PdAl (R-3): calculated and measured properties

Density. Calculations give 7.79 g/cm³ with r2SCAN+rVV10 and 7.73 g/cm³ with r2SCAN. In the lab it is 7.75 g/cm³ (rhombohedral, 298 K, X-ray density, X-ray diffraction).